Simulation summary

N-substituted O site at the (011) twin boundary of monoclinic-phase HfO2, defect charge -1, 1 atom per 1.13 nm² of GB plane by DD-PBE0 (remark: not checked against measurements; no finite-size charge correction; the two grains differ in potential) -> ΔE_seg for the lowest-energy segregation site, bulk HfO2 substitutional reference (negative = attractive) -0.55 eV